formula & space group & system & theory & result \\
\hline
ordered PdIn$_{0.5}$Ga$_{0.5}$ & P4/mmm & - & HISS & Debye temperature derived from elastic moduli 272.4 K \\
Ti2RuSi2 & Immm & +1.6% biaxial strain in the (001) plane & r2SCAN+SOC & D(E) averaged from about 0.2 eV below to about 0.2 eV above E$_F$ 0.674 states/eV per atom; strain energy 10.36 meV per atom; half-trace of the in-plane stress tensor (compression negative) 6.830 GPa \\
ZrFe3Co2 & Imm2 & - & LDA & cell volume per atom 11.9 Å³/atom \\
Sc3ZnAl2 & P4/mmm & +3% biaxial strain in the (110) plane, other dimensions held & MACE-MPA-0 (machine-learned potential) & softest optical mode frequency at q = 0 (negative if unstable) 99.05 cm⁻¹ \\
AsNa$_3$ & P6$_3$/mmc & in the unit cell of Na$_3$Sb & HSE06 & theoretical min. direct gap 0.344 eV \\
BeHgSe$_3$Zn & Imm2 & - & r²SCAN & calculated density 6.226 g/cc; ⟨d$_{NN}$⟩ 2.400 Å; length of lattice vector a 3.944 Å; unit-cell edge length b 3.953 Å; c-axis lattice parameter 17.52 Å; mean Se-site bond distance (CN = 4) 2.463 Å \\
AlCu$_2$Ni & P4/mmm & - & optB86b-vdW & cell volume per atom 11.8 Å³/atom \\
AuBr$_4$K$_5$ & C2/m & - & GGA-PBEsol & polycrystalline shear wave velocity 1.503 km s⁻¹; Debye temperature derived from elastic moduli 151.8 K \\